DFT results

NaCuMn3Se4 in P-43m, (110) surface
functional: DFT-r2SCAN
surface energy: 0.47 J/m²